{"formula": "the fourth transition state in the aqueous cleavage of the V-O bond of VO(OH)2-OVO(OH)2 (a cluster model of V2O5) by HF2⁻", "case": "3 further explicit waters, etchant at 1 mol/L, a path on which the metal first binds the new group; at this point: V-O breaks", "xc": "ωB97M-V/SMD//B3LYP-D4", "WBI of the V–O bond to the leaving group": 0.13, "q_IAO(central V) [e]": 1.51, "IAO charge on the leaving O [e]": -0.79}